Computed values

transition-state theory on rev-vdW-DF2//r2SCAN+rVV10 run on bare W(110) surface, tetrakis(ethylmethylamido)hafnium adsorbed on a full inhibitor layer of aniline (bound by aniline → C6H6N* + ½ H2; 2.7 per nm²), 1.48 nm² cell, gas at 10 Pa (remark: not checked against measurements; with estimated vibrations) finished: log10 of the equilibrium fractional coverage by the intact molecule, ignoring reactions (250 °C) = -9.0
transition-state theory on optB88-vdW//r2SCAN+rVV10 run on amorphous-like RuO2 layer on Ru(0001) with 3.8 surface OH per nm² (modelling Ru's native oxide), tetrakis(dimethylamido)titanium adsorbed, 1.57 nm² cell, gas at 10 Pa (remark: not checked against measurements; includes a change of the surface's moments; includes a rearrangement of the surface; its electronic state is in doubt; one patch of a glass that a learned potential made) finished: log10 of the equilibrium fractional coverage by the intact molecule, ignoring reactions (250 °C) = 0.0
transition-state theory on rev-vdW-DF2//r2SCAN+rVV10 run on bare (100) face of TiN, Mo(CO)6 adsorbed on a full inhibitor layer of (dimethylamino)dimethyl(octyl)silane (bound by SiMe2(nOct)(NMe2) → SiC12H28N* + ½ H2; 1.1 per nm²), 1.78 nm² cell, gas at 10 Pa (remark: not checked against measurements; with estimated vibrations) finished: log10 of the equilibrium fractional coverage by the intact molecule, ignoring reactions (250 °C) = -7.8
transition-state theory on optB88-vdW//r2SCAN+rVV10 run on bare Cu(111) surface, H2O adsorbed on a full inhibitor layer of (dimethylamino)dimethyl(octyl)silane (bound by SiMe2(nOct)(NMe2) → SiC12H28N* + ½ H2; 1.3 per nm²), 1.48 nm² cell, gas at 10 Pa (remark: r2SCAN+rVV10 missed its lab check on layers' densities and losses) finished: log10 of the equilibrium fractional coverage by the intact molecule, ignoring reactions (250 °C) = -7.4
transition-state theory on rev-vdW-DF2//r2SCAN+rVV10 run on non-crystalline Al2O3 with 7.2 surface OH groups per square nanometer, bis(acetylacetonato)dioxomolybdenum adsorbed on a full inhibitor layer of bis(dimethylamino)dimethylsilane (bound by SiMe2(NMe2)2 + H* → SiC4H12N* + C2H7N; 1.8 per nm²), 1.11 nm² cell, gas at 10 Pa (remark: not checked against measurements; crowded by its periodic images; one patch of a glass that a learned potential made; the slab has a lower form; with estimated vibrations) finished: log10 of the equilibrium fractional coverage by the intact molecule, ignoring reactions (250 °C) = -9.0
transition-state theory on r2SCAN+rVV10 run on Ru(0001) surface covered by a quarter monolayer of oxygen on hcp sites in a (2×2) pattern, methoxo(methyl)bis(methylcyclopentadienyl)hafnium adsorbed, 1.01 nm² cell, gas at 10 Pa (remark: not checked against measurements; crowded by its periodic images) finished: log10 of the equilibrium fractional coverage by the intact molecule, ignoring reactions (250 °C) = -0.1
transition-state theory on ωB97M-V//r2SCAN+rVV10 run on β-Si3N4(0001) with 6.0 Si-H and 6.0 NH per nm², bis(cyclopentadienyl)ruthenium adsorbed, 1.50 nm² cell, gas at 10 Pa (remark: not checked against measurements) finished: log10 of the equilibrium fractional coverage by the intact molecule, ignoring reactions (250 °C) = -6.3
transition-state theory on HSE06-D3(BJ)//r2SCAN+rVV10 run on OH-terminated monoclinic HfO2(-111) (2.3 terminal and 2.3 bridging OH nm⁻²), tricarbonyl(trimethylenemethane)ruthenium adsorbed on a full inhibitor layer of (dimethylamino)trimethylsilane (bound by SiMe3(NMe2) + H* → SiC3H9* + C2H7N; 3.1 per nm²), less one molecule per cell,, 1.31 nm² cell, gas at 10 Pa (remark: not checked against measurements; the reference layer relaxed to a lower form; with estimated vibrations) finished: log10 of the equilibrium fractional coverage by the intact molecule, ignoring reactions (250 °C) = -9.7
transition-state theory on HSE06-D3(BJ)//r2SCAN+rVV10 run on non-crystalline SiO2 with 4.1 surface OH groups per square nanometer, H2 adsorbed on a full inhibitor layer of (dimethylamino)dimethyl(octyl)silane (bound by SiMe2(nOct)(NMe2) + H* → SiC10H23* + C2H7N; 2.8 per nm²), 1.45 nm² cell, gas at 10 Pa (remark: r2SCAN+rVV10 missed its lab check on layers' densities and losses; one patch of a glass that a learned potential made; the reference surface relaxed to a lower form; the slab has a lower form) finished: log10 of the equilibrium fractional coverage by the intact molecule, ignoring reactions (250 °C) = -8.9